Simulation summary

DFT (LDA) run on Ga8 Ru1 U2 (P4/mmm), uniaxial [001] strain of +2.4% (remark: not the ground state; doubtful) finished: magnetic moment = 0.24 μB/atom
hybrid DFT (HSE06) run on ScCr2Ge2 (I4/mmm) finished: magnetic moment = 0.00 μB/atom
DFT (r2SCAN) run on Cr1 Ir3 (Pm-3m) finished: magnetic moment = 0.33 μB/atom
DFT (r2SCAN) run on Fe8 Hf3 Ti1 (R3m), +1.5% biaxial strain parallel to (10-10) (remark: doubtful) finished: magnetic moment = 1.22 μB/atom
HISS run on Mn8P2Sb5As (Cm) finished: magnetic moment = 1.72 μB/atom
DFT (PBEsol) run on Pu1 Rh2 Si2 (I4/mmm) (remark: not the ground state) finished: magnetic moment = 1.06 μB/atom
DFT (r2SCAN) run on TiCoIrAl (P4222) finished: magnetic moment = 0.25 μB/atom
WC run on Al1 H6 Pr1 (R-3m) finished: magnetic moment = 0.25 μB/atom
DFT (PBEsol) run on Ga5 Ru1 U1 (P4/mmm), +3.6% shear deformation between [110] and [001] (remark: not the ground state) finished: magnetic moment = 0.22 μB/atom
PBEsol+SOC run on B2 MnPd (Pm-3m), -1.2% biaxial strain in the (001) plane (remark: not the ground state) finished: magnetic moment = 2.20 μB/atom
DFT (PBEsol) run on Fe2 Ru1 Sc3 Si3 (Amm2), -2.4% biaxial strain parallel to (001) finished: magnetic moment = 0.05 μB/atom
rVV10 run on C₇H₇Cl₂CuN₇ (P-1) finished: magnetic moment = 0.04 μB/atom